## Pb2MnAlS5 (space group Cmc2_1)
r2SCAN results
electrons per atom (filled shells, S 3p): 4.7
band centre from the valence band top (filled shells, S 3p): -2.74 eV

## RbSn2(PO4)3 (space group R-3)
r2SCAN results
mean Bader charge (Rb): 0.90 e
mean Bader charge (Sn): 2.77 e
mean Bader charge (P): 3.91 e
mean Bader charge (O): -1.51 e

## La4Co3Ga16 (space group P4/mmm)
r2SCAN results
interband ε2 (0.5 eV): 32
interband ε2 (0.75 eV): 33
interband ε2 (1 eV): 45
interband ε2 (1.25 eV): 42
interband ε2 (1.5 eV): 40
interband ε2 (2 eV): 33

## SrAg2HgBr6 (space group R3)
r2SCAN+rVV10 results
distance to the next valence band: 0.00 eV

## FrLiMgTe2 (space group I-4m2)
r2SCAN shifted to the HSE06 gap + SOC results
refractive index at long wavelengths: 2.23
electronic permittivity: 4.96
refractive index at 589 nm: 2.37
birefringence at long wavelengths: 0.017
birefringence at 589 nm: 0.020
Abbe number: 11

## AgSn(SO4)2 (space group R-3)
r2SCAN results
energy of formation: -1.23 eV/atom

## TlBe2NpCl8 (space group R-3)
r2SCAN+rVV10 results
electron density of states mass: 21 m_e
effective density of conduction states at 300 K: 2.4e+21 per cm³
distance to the next conduction band of its spin: 0.12 eV
distance to the conduction bottom of the other spin: 0.80 eV
hole density of states mass: 12 m_e
effective density of valence states at 300 K: 9.9e+20 per cm³

## YNi2Ga3 (space group Cmcm)
r2SCAN results
energy of formation: -0.58 eV/atom

## V4W5Cr (space group P4/mmm)
r2SCAN results
nearest neighbours (W–Cr): 2.62 Å
nearest neighbours (V–W): 2.64 Å

## RePO5 (space group C2/c)
r2SCAN results
energy of formation: -2.01 eV/atom

## Nb2GaSb3 (space group P-4m2)
r2SCAN results
states at Fermi level with spin-orbit coupling: 0.25 per eV per atom

## ScMg2Rh (space group Cmcm)
r2SCAN results
reflectance (450 nm): 49 %
reflectance (550 nm): 48 %
reflectance (633 nm): 53 %
reflectance (650 nm): 55 %

## Ni4As3Se5 (space group R3)
r2SCAN results
magnetisation: 0.041 T
spin polarisation at Fermi level: -7 %

## Y2Ag2In (space group P4/mbm)
r2SCAN results
states at the Fermi level per eV per atom of its element (Y 4d): 1.18
states at the Fermi level per eV per atom of its element (Ag 4d): 0.059
states at the Fermi level per eV per atom of its element (In 5s): 0.026
states at the Fermi level per eV per atom of its element (In 5p): 0.53

## Ba2SnTe2Se2 (space group P21/m)
r2SCAN+rVV10 results
bulk modulus: 29 GPa

## Au3InAl (space group P2_1/m)
r2SCAN results
mean Bader charge (Au): -0.92 e
mean Bader charge (In): 0.79 e
mean Bader charge (Al): 1.98 e